Relaxed structures from a DFT study of these cases:
- an O vacancy with added 2 F near the interface of SiO2 on Si(001) (model 2)
- an O vacancy near the interface of SiO2 on Si(001) (model 2)

They can include metastable forms and reference structures, such as a clean host or a free molecule. Learned potentials proposed many of the starting structures, and made any amorphous part.

A periodic cell (F2H6O83Si167), relaxed in HSE06:
258
Lattice="12.1738 0 0 0 12.1738 0 0.0833 -0.0539 29.9199" pbc="T T T"
H 12.103 8.163 0.073
Si 9.051 6.946 0.228
Si 7.03 10.746 0.552
Si 4.11 5.253 0.686
O 7.837 7.924 0.693
Si 0.931 0.406 0.842
O 8.602 5.57 0.946
Si 10.051 3.009 1.109
O 3.888 6.801 1.089
Si 11.145 7.751 1.112
H 3.526 1.229 1.166
Si 4.913 1.756 1.246
Si 0.01 4.101 1.242
O 2.044 11.43 1.175
Si 10.911 11.64 1.288
O 2.983 9.101 1.907
Si 7.31 8.846 1.96
Si 6.151 0.049 2.228
Si 1.126 2.339 2.309
Si 8.733 4.593 2.252
Si 4.74 3.76 2.384
Si 3.541 7.656 2.434
Si 9.918 1.151 2.497
Si 12.043 6.071 2.484
Si 10.99 9.65 2.487
Si 2.513 10.563 2.476
Si 6.736 4.277 3.549
Si 5.586 8.012 3.526
Si 7.927 0.665 3.649
Si 9.025 9.194 3.635
Si 4.354 11.497 3.627
Si 2.954 3.008 3.684
Si 1.79 6.681 3.713
Si 10.265 5.464 3.838
Si 0.632 10.222 3.843
Si 11.642 1.819 3.884
Si 6.128 6.133 4.905
Si 3.674 1.167 4.978
Si 7.303 2.482 4.999
Si 4.936 9.721 5.032
Si 8.487 11 5.029
Si 2.387 4.841 5.053
Si 9.632 7.357 5.055
Si 0.04 12.111 5.132
Si 10.966 3.661 5.166
Si 1.218 8.431 5.179
Si 4.286 5.484 6.307
Si 1.886 0.572 6.414
Si 5.48 1.835 6.353
Si 9.106 3.04 6.43
Si 7.852 6.711 6.413
Si 11.494 7.893 6.438
Si 3.098 9.099 6.409
Si 6.701 10.368 6.415
Si 10.331 11.546 6.408
Si 0.612 4.279 6.486
Si 6.09 0.022 7.742
Si 4.876 3.666 7.713
Si 3.675 7.274 7.743
Si 9.735 1.201 7.761
Si 1.245 2.407 7.766
Si 8.495 4.879 7.767
Si 12.137 6.095 7.818
Si 7.276 8.539 7.774
Si 10.932 9.735 7.782
Si 2.47 10.929 7.767
Si 7.918 0.594 9.109
Si 11.58 1.789 9.112
Si 3.059 3.051 9.108
Si 6.68 4.253 9.121
Si 1.827 6.723 9.116
Si 5.459 7.921 9.126
Si 9.105 9.132 9.128
Si 0.614 10.342 9.11
Si 4.274 11.586 9.107
Si 10.313 5.468 9.153
Si 3.658 1.22 10.479
Si 7.289 2.398 10.462
Si 10.94 3.607 10.459
Si 2.434 4.885 10.451
Si 6.09 6.1 10.468
Si 9.72 7.323 10.484
Si 1.216 8.543 10.496
Si 4.849 9.767 10.462
Si 8.527 10.962 10.489
Si 12.191 12.147 10.5
Si 5.478 1.8 11.849
Si 9.117 2.97 11.811
Si 0.594 4.264 11.782
Si 4.264 5.49 11.811
Si 7.901 6.73 11.835
Si 11.536 7.951 11.844
Si 3.035 9.195 11.848
Si 6.667 10.39 11.799
Si 1.853 0.583 11.86
Si 10.369 11.527 11.869
Si 1.243 2.457 13.128
Si 8.503 4.834 13.089
Si 12.104 6.081 13.124
Si 3.665 7.344 13.128
Si 9.721 1.159 13.219
Si 4.906 3.662 13.159
Si 7.3 8.614 13.151
Si 6.024 12.136 13.239
Si 10.979 9.737 13.305
Si 2.433 10.959 13.318
Si 1.786 6.725 14.371
Si 11.606 1.843 14.469
Si 3.089 3.026 14.477
Si 6.74 4.271 14.513
Si 10.265 5.444 14.475
Si 5.496 7.968 14.483
Si 7.857 0.533 14.57
Si 9.061 9.211 14.6
Si 0.623 10.355 14.736
Si 4.268 11.499 14.728
Si 2.569 4.974 15.659
Si 7.412 2.448 15.829
Si 10.97 3.65 15.824
Si 6.334 6.212 15.779
Si 9.331 7.169 15.762
Si 3.675 1.277 15.944
Si 12.155 0.151 15.988
Si 1.206 8.346 15.96
Si 4.859 9.569 16.102
Si 8.459 10.998 16.111
O 7.839 6.693 16.39
F 10.915 9.618 16.849
Si 0.706 4.395 16.958
Si 4.231 6.021 17.012
Si 11.222 8.018 16.987
Si 10.102 0.244 17.223
Si 5.581 1.987 17.171
Si 9.353 2.579 17.189
Si 1.82 0.828 17.332
Si 3.232 8.207 17.287
Si 6.743 9.964 17.529
F 0.263 5.723 17.79
O 5.357 3.349 18.032
O 6.017 0.854 18.24
H 2.201 11.829 18.157
Si 1.521 2.889 18.507
O 9.099 3.338 18.644
O 11.163 7.827 18.599
Si 4.289 4.377 18.675
O 3.009 8.486 18.894
O 2.944 3.529 19
Si 6.024 11.616 19.007
O 9.916 10.096 19.252
Si 7.193 8.412 19.384
Si 10.494 11.597 19.383
O 6.189 7.122 19.483
O 8.724 7.865 19.593
Si 10.181 8.565 19.645
O 4.542 11.382 19.626
O 0.53 2.904 19.789
O 12.066 11.649 19.834
O 4.867 4.912 20.084
Si 8.914 3.197 20.249
O 7.081 11.702 20.234
Si 2.943 8.303 20.503
O 9.662 0.072 20.613
O 7.911 1.976 20.557
H 6.862 9.245 20.562
Si 5.36 6.338 20.651
O 2.321 -0.012 20.789
O 10.349 2.891 20.916
O 1.441 7.914 20.948
Si 8.141 0.449 21.02
O 8.267 4.489 20.985
O 4.047 7.223 21.015
O 10.963 8.596 21.04
Si 3.661 11.255 20.968
Si 11.924 2.728 21.183
O 3.275 9.713 21.198
Si 0.745 12.066 21.158
O 0.168 1.276 21.749
O 11.761 6.328 21.823
Si 12.215 7.87 21.755
O 6.317 5.979 21.915
O 4.538 11.712 22.234
O 0.146 3.807 22.301
Si 7.354 4.783 22.303
O 0.632 10.943 22.285
H 7.97 0.277 22.464
O 6.594 3.418 22.756
Si 12.03 5.237 22.965
O 0.141 8.602 23.207
O 8.258 5.219 23.581
Si 12.23 10.181 23.569
O 4.982 1.565 23.745
O 1.162 5.74 23.745
Si 4.607 0.003 23.771
O 10.719 10.716 23.813
O 10.822 5.263 24.02
Si 6.118 2.639 24.093
O 3.163 11.918 24.448
Si 9.425 4.783 24.622
O 5.727 11.385 24.608
O 7.332 1.853 24.836
O 9.541 3.172 24.755
O 8.214 10.619 24.794
O 0.983 10.492 24.863
O 5.6 6.349 24.964
O 6.324 8.871 24.97
Si 9.731 11.083 25.039
O 5.481 3.736 25.081
O 3.234 5.207 25.057
O 9.66 0.527 25.224
Si 1.651 5.387 25.224
Si 6.728 10.383 25.357
Si 8.832 1.903 25.452
Si 4.748 5.089 25.512
Si 2.392 10.979 25.503
O 0.974 3.968 25.656
Si 6.04 7.592 25.894
O 3.311 9.712 25.903
O 9.196 5.464 26.078
O 1.269 6.613 26.213
O 10.312 10.186 26.249
O 2.904 2.432 26.597
O 7.366 7.231 26.74
Si 1.376 2.9 26.81
O 0.443 1.554 26.861
O 4.846 7.9 26.936
O 2.135 11.753 26.893
O 8.769 2.2 27.036
O 6.655 10.547 26.985
O 4.754 5.149 27.125
H 3.619 2.639 27.203
Si 8.275 6.018 27.289
Si 3.727 8.991 27.298
O 12.017 8.501 27.515
Si 1.087 7.427 27.602
Si 11.127 9.872 27.594
Si 0.899 0.223 27.698
O 7.314 4.802 27.783
O 2.422 8.289 27.937
O 12.008 11.2 27.881
O 5.432 2.91 28.107
O 1.155 3.685 28.187
Si 5.78 4.499 28.17
O 5.484 0.283 28.295
O 4.422 10.035 28.336
Si 5.827 10.861 28.37
O 9.297 0.15 28.531
O 9.138 6.59 28.539
Si 8.872 1.71 28.554
O 0.914 6.278 28.747
O 10.006 9.785 28.783
Si 5.855 1.662 29.063
O 1.273 0.726 29.192
O 7.449 1.792 29.307
Si 1.305 4.794 29.327
O 9.854 2.653 29.422
O 5.484 5.12 29.621
Si 9.398 11.089 29.61
O 2.868 4.742 29.796
